Simulation summary

According to r2SCAN, Al8 Mo11 N24 Re1 (space group Amm2) has a DOS at the Fermi level of 0.11 per eV per atom.
At the r2SCAN level, Al17 Ca46 Sc3 (space group P1) shows a DOS at the Fermi level of 0.311 per eV per atom.
At the r2SCAN level, Al2 B4 C4 Ta3 Ti5 (space group P6₃/mmc) shows a DOS at the Fermi level of 0.209 per eV per atom.
According to r2SCAN+rVV10, Ge3SeS2 (space group Pnma) has a DOS at the Fermi level of 0.007 per eV per atom.
According to r2SCAN, tungsten silicide (space group C2/c) has a DOS at the Fermi level of 0.05 per eV per atom.
According to r2SCAN, HfTaMoPb (space group C2/m) has a DOS at the Fermi level of 0.83 per eV per atom.